DFT results

C16H22N4NiO10S2 (P-1); r2SCAN+rVV10; mean Bader basin volume (N) 13.6 Å³; mean Bader basin volume (H) 4.2 Å³; mean Bader basin volume (Ni) 9.1 Å³; mean Bader basin volume (C) 10.6 Å³; mean Bader basin volume (O) 17.3 Å³; mean Bader basin volume (S) 5.1 Å³
ordered AuIn0.5Ga0.5 (P21/m); r²SCAN; mean Bader basin volume (Au) 22.8 Å³; mean Bader basin volume (In) 18.6 Å³; mean Bader basin volume (Ga) 14.2 Å³
Ba3In2 (P43212); r²SCAN; mean Bader basin volume (Ba) 35.2 Å³; mean Bader basin volume (In) 52.7 Å³
DyIrGe2 (Immm); r²SCAN; mean Bader basin volume (Dy) 16.3 Å³; mean Bader basin volume (Ir) 22.7 Å³; mean Bader basin volume (Ge) 18.2 Å³
NbRh4Ga3 (Pmma); r²SCAN; mean Bader basin volume (Nb) 12.3 Å³; mean Bader basin volume (Rh) 16.7 Å³; mean Bader basin volume (Ga) 11.7 Å³
MnGa2Se4 (manganese gallium selenide) (P-42m); r2SCAN+rVV10; mean Bader basin volume (Mn) 15.2 Å³; mean Bader basin volume (Ga) 14.6 Å³; mean Bader basin volume (Se) 31.9 Å³
Sr7Sn3N2 (Cmmm); r²SCAN; mean Bader basin volume (Sr) 21.2 Å³; mean Bader basin volume (Sn) 52.9 Å³; mean Bader basin volume (N) 21.3 Å³
Ce2AgO2S2 (P-3m1); r²SCAN; mean Bader basin volume (Ag) 29.9 Å³; mean Bader basin volume (Ce) 17.5 Å³; mean Bader basin volume (O) 13.9 Å³; mean Bader basin volume (S) 28.9 Å³
BaAg2BiAs (P4/nmm); r2SCAN+rVV10; mean Bader basin volume (Ba) 27.3 Å³; mean Bader basin volume (Ag) 22.0 Å³; mean Bader basin volume (Bi) 31.6 Å³; mean Bader basin volume (As) 26.0 Å³
AgTaS2 (P63/mmc); r²SCAN; mean Bader basin volume (Ag) 22.3 Å³; mean Bader basin volume (Ta) 13.2 Å³; mean Bader basin volume (S) 20.1 Å³
SI2O6 (iodosyl sulfate) (C2/c); r2SCAN+rVV10; mean Bader basin volume (S) 3.5 Å³; mean Bader basin volume (I) 23.9 Å³; mean Bader basin volume (O) 15.3 Å³
NiSn(BO3)2 (R-3); r2SCAN+U; mean Bader basin volume (Ni) 8.9 Å³; mean Bader basin volume (Sn) 9.7 Å³; mean Bader basin volume (B) 1.5 Å³; mean Bader basin volume (O) 12.2 Å³
Sc2IrPtGa4 (Amm2); r²SCAN; mean Bader basin volume (Sc) 11.3 Å³; mean Bader basin volume (Ir) 24.3 Å³; mean Bader basin volume (Pt) 24.1 Å³; mean Bader basin volume (Ga) 15.8 Å³
KCuFeS2 (I-4m2); r²SCAN; mean Bader basin volume (K) 20.7 Å³; mean Bader basin volume (Cu) 13.0 Å³; mean Bader basin volume (Fe) 12.2 Å³; mean Bader basin volume (S) 26.6 Å³
Tl2InBr3 (R-3c); r2SCAN+rVV10; mean Bader basin volume (Tl) 32.2 Å³; mean Bader basin volume (In) 31.1 Å³; mean Bader basin volume (Br) 38.8 Å³
Sc2(SeO3)3 (scandium selenite) (P63/m); r²SCAN; mean Bader basin volume (Sc) 8.6 Å³; mean Bader basin volume (Se) 18.2 Å³; mean Bader basin volume (O) 16.3 Å³
La2Ni3Si (Fmmm); r²SCAN; mean Bader basin volume (La) 21.9 Å³; mean Bader basin volume (Ni) 18.3 Å³; mean Bader basin volume (Si) 20.0 Å³
Hf2NbZn (P4/mmm); r²SCAN; mean Bader basin volume (Hf) 17.3 Å³; mean Bader basin volume (Nb) 21.2 Å³; mean Bader basin volume (Zn) 19.4 Å³
Cs2CoSe2 (Ibam); r2SCAN+rVV10; mean Bader basin volume (Cs) 39.5 Å³; mean Bader basin volume (Co) 13.7 Å³; mean Bader basin volume (Se) 39.1 Å³
Al5O3N3 (Pmm2); r²SCAN; mean Bader basin volume (Al) 3.7 Å³; mean Bader basin volume (O) 17.8 Å³; mean Bader basin volume (N) 17.3 Å³
YCo6Si6 (P6/mmm); r²SCAN; mean Bader basin volume (Y) 12.5 Å³; mean Bader basin volume (Co) 11.4 Å³; mean Bader basin volume (Si) 12.7 Å³
LaSc2 (R-3m); r²SCAN; mean Bader basin volume (La) 35.0 Å³; mean Bader basin volume (Sc) 21.8 Å³
Pd4AuAs (C2/m); r²SCAN; mean Bader basin volume (Pd) 15.5 Å³; mean Bader basin volume (Au) 18.2 Å³; mean Bader basin volume (As) 13.9 Å³
Tl2SrNpSe4 (P2/m); r2SCAN+rVV10; mean Bader basin volume (Tl) 31.8 Å³; mean Bader basin volume (Sr) 19.1 Å³; mean Bader basin volume (Np) 20.9 Å³; mean Bader basin volume (Se) 35.0 Å³